Calculated properties

## CsRbMgCd2Te4 (P2_12_12_1)
Meep, on r2SCAN+rVV10 with the gap of HSE06 results
WGP extinction ratio at 248 nm: 41.9 dB
WGP transmission T (λ = 248 nm): 43 %

## copper palladium oxide CuPdO3 (P-1)
Meep, on r2SCAN+U with the gap of HSE06 results
WGP extinction ratio at 248 nm: 34.7 dB
WGP transmission T (λ = 248 nm): 45 %

## Ag2ZnSiTe4 (I-42m), gap: HSE06, wavelength: 248, period: 100, width: 30, height: 150
Meep, on r2SCAN with the gap of HSE06 results
WGP extinction ratio at 248 nm: 36.4 dB
WGP transmission T (λ = 248 nm): 43 %

## CaCu6O8 (Fm-3m)
Meep, on r2SCAN results
WGP extinction ratio at 248 nm: 11.2 dB
WGP transmission T (λ = 248 nm): 58 %

## indium gallium molybdenum oxide InGaMoO6 (P321)
Meep, on r2SCAN with the gap of HSE06 results
WGP extinction ratio at 248 nm: 28.9 dB
WGP transmission T (λ = 248 nm): 44 %

## ScHfIrPtSb2 (P3m1)
Meep, on r2SCAN+rVV10 with the gap of HSE06 results
WGP extinction ratio at 248 nm: 41.9 dB
WGP transmission T (λ = 248 nm): 40 %

## copper vanadium oxide CuVO3 (R3c)
Meep, on r2SCAN+U with the gap of HSE06 results
WGP extinction ratio at 248 nm: 33.9 dB
WGP transmission T (λ = 248 nm): 43 %

## magnesium ruthenium osmium boride Mg8Ru5Os3B32 (Pmm2)
Meep, on r2SCAN results
WGP extinction ratio at 248 nm: 40.4 dB
WGP transmission T (λ = 248 nm): 42 %

## barium tantalum niobium oxide Ba2Ta5Nb10O32 (P-1), gap: HSE06, wavelength: 248, period: 100, width: 30, height: 150
Meep, on r2SCAN results
WGP extinction ratio at 248 nm: 40.7 dB
WGP transmission T (λ = 248 nm): 38 %

## tungsten molybdenum oxide WMoO6 (P2_1/c)
Meep, on r2SCAN+U with the gap of HSE06 results
WGP extinction ratio at 248 nm: 44.4 dB
WGP transmission T (λ = 248 nm): 39 %

## δ-Sb2Te
Meep, on r2SCAN+D4 results
WGP extinction ratio at 248 nm: 14.6 dB
WGP transmission T (λ = 248 nm): 41 %

## magnesium titanium nitride MgTi2N3 (C2/m)
Meep, on r2SCAN results
WGP extinction ratio at 248 nm: 44.1 dB
WGP transmission T (λ = 248 nm): 39 %

## La2NiSe2S2 (I4/mmm)
Meep, on r2SCAN with the gap of HSE06 results
WGP extinction ratio at 248 nm: 39.1 dB
WGP transmission T (λ = 248 nm): 33 %

## Ta3N (Immm)
Meep, on r2SCAN results
WGP extinction ratio at 248 nm: 30.1 dB
WGP transmission T (λ = 248 nm): 46 %

## cubic SrTiO3 (Pm-3m)
Meep, on r2SCAN with the gap of HSE06 results
WGP extinction ratio at 248 nm: 21.3 dB
WGP transmission T (λ = 248 nm): 50 %

## iron titanium niobium oxide FeTi3Nb2O12 (Cmmm)
Meep, on r2SCAN+U with the gap of HSE06 results
WGP extinction ratio at 248 nm: 38.0 dB
WGP transmission T (λ = 248 nm): 44 %

## indium aluminum selenide In3AlSe4 (P3m1)
Meep, on r2SCAN with the gap of HSE06 results
WGP extinction ratio at 248 nm: 42.2 dB
WGP transmission T (λ = 248 nm): 41 %

## Cd2Re2O7 (Fd-3m), gap: HSE06, wavelength: 248, period: 100, width: 30, height: 150
Meep, on r2SCAN results
WGP extinction ratio at 248 nm: 19.5 dB
WGP transmission T (λ = 248 nm): 45 %

## La3Ni2B2N3 (I4/mmm)
Meep, on r2SCAN results
WGP extinction ratio at 248 nm: 25.7 dB
WGP transmission T (λ = 248 nm): 47 %

## nickel palladium platinum oxide Ni3PdPt2O9 (P-3), gap: HSE06, wavelength: 248, period: 100, width: 30, height: 170
Meep, on r2SCAN+U with the gap of HSE06 results
WGP extinction ratio at 248 nm: 60.3 dB
WGP transmission T (λ = 248 nm): 36 %

## NaCl-type LaO
Meep, on r2SCAN results
WGP extinction ratio at 248 nm: 2.4 dB
WGP transmission T (λ = 248 nm): 76 %

## Sc2NbC2N (P-3m1)
Meep, on r2SCAN results
WGP extinction ratio at 248 nm: 41.9 dB
WGP transmission T (λ = 248 nm): 41 %

## Cu5Co4AlO10 (R-3m)
Meep, on r2SCAN+U with the gap of HSE06 results
WGP extinction ratio at 248 nm: 57.5 dB
WGP transmission T (λ = 248 nm): 40 %

## KBaInMoO6 (F-43m)
Meep, on r2SCAN with the gap of HSE06 results
WGP extinction ratio at 248 nm: 38.4 dB
WGP transmission T (λ = 248 nm): 43 %